Computed values

r²SCAN ΔSCF on r²SCAN+rVV10 geometries run on p(2×2) asymmetric-dimer reconstruction of clean Si(100), surface Si atom (bonded to 3 Si, and to C of the adsorbate; 0.3 Å below the adsorbate-free surface's top heavy atom; one of 2 alike) beside intact adsorbed C2H4, coverage 0.85 per nm² finished: Si 2p3/2 core-level binding energy (CLBE, from the surface's pre-adsorption vacuum level, aligned to one measured peak) = 104.02 eV, EB(Si 2p3/2) − EB(substrate Si 2p3/2) = -0.22 eV, Si 2p3/2 BE shift from the substrate line (initial-state part only) = -0.37 eV, relaxation contribution to the Si 2p3/2 chemical shift with respect to the substrate peak = 0.15 eV